Task: estimate the optB88-vdW//r2SCAN+rVV10 result for the reaction Ru(tmm)(CO)3 → Ru(CO)3* + tmm* (Ru(tmm)(CO)3 = tricarbonyl(trimethylenemethane)ruthenium) at a full inhibitor layer of (dimethylamino)trimethylsilane (bound by SiMe3(NMe2) → SiC5H14N* + ½ H2; 1.9 per nm²), less one molecule per cell, on bare Cu(110) (1.08 nm² cell) (remark: not checked against measurements; from a constrained structure, not a true saddle).
Answer: E_TS − E(separated reactants) -0.68 eV, activation barrier from the adsorbed state 0.78 eV and increase in TS energy caused by the inhibitor, relative to the uninhibited surface, each at its best site 1.09 eV

Task: estimate the HSE06-D3(BJ)//r2SCAN+rVV10 result for the reaction [C6H5N]H* + Ru(EtCp)2 → [C6H5N]Ru(EtCp)* + EtCpH (Ru(EtCp)2 = bis(ethylcyclopentadienyl)ruthenium) at a full inhibitor layer of aniline (bound by aniline → C6H6N* + H*; 1.4 per nm²), less one molecule per cell, on dried a-SiO2 with strained, exposed Si sites and 1.4 free OH/nm² (1.45 nm² cell) (remark: not checked against measurements; one patch of a glass that a learned potential made; the slab has a lower form).
Answer: E_TS − E(separated reactants) 1.95 eV, reaction energy from the separated reactants to the adsorbed products 0.94 eV and reaction energy from the separated reactants to the separated products 2.11 eV